Simulation summary

Task: estimate the TPSS result for a sheet of PtSe2.
Answer: electron affinity (EA) 4.28 eV

Q: What does HSE06 hybrid DFT give for a neutral gallium-on-indium antisite (site 2 of 3) in indium gallium aluminum phosphide In3GaAl2P6 (space group Pm, #6) (24-atom cell, from the pure elements) (remark: doubtful: it includes the strain energy of another functional's geometry)?
A: The defect formation energy is -0.34 eV.

Q: What does vdW-DF3-opt1 give for substitutional bismuth on the strontium site in strontium copper oxide SrCu2O3 (space group Cmmm, #65) (1 in 6)?
A: The density of electronic states g(E) within roughly 0.4 eV on either side of the Fermi level is 0.314 states/eV per atom.

Q: What does HSE06 hybrid DFT give for substitutional zinc on the copper site in copper niobium oxide CuNbO3 (space group P-1, #2) (1 in 6)?
A: The theoretical largest Eg near the Fermi energy is 1.253 eV, the theoretical HOMO-LUMO gap is 1.253 eV, the net spin magnetic moment per cell is 1 Bohr magnetons and the largest on-site spin moment is 0.240 Bohr magnetons.
Experimentally, undoped CuNbO3 (C2/m) has a band gap of 2.0 eV (approximate value).

Task: estimate the DFT (PBEsol) result for a neutral Y vacancy (next to 3 Au and 4 Zn) in Y4Au3Zn (space group Pmm2) (32-atom cell, from the pure elements).
Answer: defect formation energy 2.69 eV

Q: What does vdW-DF2 give for substitutional scandium on the titanium site (next to 1 Ga, 12 Mn and 3 Ti) in Ti3Mn8Ga intermetallic (space group P3m1, #156) (1 in 9)?
A: The density of electronic states g(E) within roughly 0.4 eV on either side of the Fermi level is 1.294 states/eV per atom.

Task: estimate the DFT (PBEsol) result for a (100)-oriented surface of lanthanum copper nickel germanide LaCuNiGe2 (space group P4/nmm, #129) (8.4 Å film).
Answer: theoretical bandgap 0.00 eV

Q: What does DFT (PBEsol) give for a neutral missing niobium atom in HfTa2Nb2 intermetallic (space group R-3m, #166) (35-atom cell, from the pure elements)?
A: The defect formation energy is 2.01 eV.

Q: What does HSE06 hybrid DFT give for a neutral missing strontium atom in strontium iridium tin antimonide Sr2Ir4SnSb3 (space group P-4m2, #115) (30-atom cell)?
A: The density of electronic states g(E) within roughly 0.4 eV on either side of the Fermi level is 0.416 states/eV per atom.

Q: What does DFT (PBEsol) give for a neutral missing zirconium atom in Zr2In9 intermetallic (space group P-3, #147) (33-atom cell)?
A: The density of electronic states g(E) within roughly 0.4 eV on either side of the Fermi level is 0.412 states/eV per atom.

Q: What does PBEsol+DMFT give for a (11-20)-oriented surface of CoAl3 intermetallic (space group P-3m1, #164) (8.4 Å film)?
A: The largest long-lived d-shell local moment in the paramagnetic state is 0.698 Bohr magnetons, the largest instantaneous d-shell magnetic moment is 1.432 Bohr magnetons and the quasiparticle mass enhancement 1/Z is 1.778.

Task: estimate the PET-OMat-S (machine-learned potential) result for substitutional indium on the silicon site (4-fold site) in cerium silicide Ce2Si7 (space group Cmmm, #65) (1 in 28).
Answer: substitution energy E_sub 1.14 eV

Task: estimate the HSE06 hybrid DFT result for the (11-20) surface of CdHg3S2Te2 (space group R3m) (10.9 Å film).
Answer: electron affinity (EA) 4.46 eV

Q: What does HSE06 hybrid DFT give for Cs2SCl4Br2 (space group I4/mmm, #139)?
A: The lattice parameter along the a axis is 7.612 Å, the unit cell dimension c is 10.37 Å, the D_calc is 3.315 g/cc, the average nearest-neighbour interatomic distance is 2.672 Å and the separation of the closest pair of atoms is 2.314 Å.

Task: estimate the r2SCAN meta-GGA result for substitutional molybdenum on the tantalum site in Ta2Ni9Al intermetallic (space group P4/mmm, #123) (1 in 8).
Answer: density of electronic states g(E) within roughly 0.4 eV on either side of the Fermi level 0.751 states/eV per atom

Task: estimate the PET-OMAD-S (machine-learned potential) result for Zr substituting for Cu (site 1 of 2) in Cu2ZnSnS4 (space group I-4) (1 in 8).
Answer: substitution energy E_sub -0.23 eV

Task: estimate the DFT (PBEsol) result for Ag4Zn2Al intermetallic (space group Cmmm, #65) (remark: doubtful).
Answer: density of electronic states g(E) within roughly 0.4 eV on either side of the Fermi level 0.277 states/eV per atom

Task: estimate the DFT (PBEsol) result for a (10-11)-oriented surface of manganese iron germanide MnFe6Ge6 (space group P6/mmm, #191) (7.5 Å film).
Answer: magnetic moment per atom 1.05 Bohr magnetons per atom

Task: estimate the r2SCAN+D3(BJ) result for a (110)-oriented surface of Ag7Al3 intermetallic (space group Pmm2, #25) (4.7 Å film).
Answer: electron work function 4.40 eV

Task: estimate the DFT-LDA result for ordered CdS0.4Se0.6(100) surface (space group Imm2, #44) (4.2 Å film).
Answer: electron affinity (EA) 3.99 eV

Q: What does r2SCAN+rVV10 give for the (100) surface of ZrTiCu (space group P4/nmm) (7.6 Å film)?
A: The density of electronic states g(E) within roughly 0.2 eV on either side of the Fermi level is 1.059 states/eV per atom.

Q: What does DFT (PBEsol) give for a (110) film of TiRu2Ge (about 8 Å thick)?
A: The density of electronic states g(E) within roughly 0.2 eV on either side of the Fermi level is 0.562 states/eV per atom.

Q: What does r2SCAN meta-GGA give for PuGa2 (space group Fd-3m)?
A: The magnetic moment per atom is 1.90 Bohr magnetons per atom.

Q: What does r2SCAN meta-GGA give for the (100) surface of Li2SrAsH (space group Cmcm) (8.4 Å film)?
A: The theoretical bandgap is 1.83 eV.